First-principles data

Formula  Case  Theory  Remark  Result
Cl_O in amorphous In-Ga-Zn-O (In:Ga:Zn = 5:1:3)  O site originally coordinated by Ga (1.79 Å), Zn (1.88 Å) and In (2.10 Å), EF at the CBM, referenced to ½Cl₂ and ½O₂  DD-PBE0  a learned potential made the glass; not checked against measurements; one site in one model  formation energy (charge +1) 2.26 eV; formation energy (charge -1) 3.63 eV
bare (111) face of copper  bis(cyclopentadienyl)ruthenium adsorbed on a full inhibitor layer of acetylacetone (enol) (bound by Hacac → C5H7O2* + ½ H2; 2.7 per nm²), less one molecule per cell,, 1.48 nm² periodic slab model  r²SCAN+rVV10  not checked against measurements  molecular adsorption energy (negative if bound) -1.02 eV
amorphous multicomponent oxide with In, Ga and Zn cations in a mole ratio of 2:2:1  O atom (bonded to 2 Ga and 2 Zn; 2.81 Å from the defect) at interstitial H (charge -1; as a hydroxyl; nearest metals Zn at 2.4 Å, In at 2.7 Å, In at 2.8 Å, Ga at 2.9 Å and In at 3.1 Å)  HSE06 on r²SCAN geometries  such values missed their lab check; a learned potential made the glass; metals trap two of the electrons, and in HSE06 such forms are almost never as stable as charge +1  quadrupole coupling C_Q of ¹⁷O 3.52 MHz
neutral Mn atom interacting with a neutral Te atom in vacuum  energies in the center-of-mass system, collision at zero impact parameter, lowest state found  scalar-relativistic r²SCAN  not checked against measurements  distance of closest approach (at 1000 eV) 0.616 Å; distance of closest approach (at 3000 eV) 0.4401 Å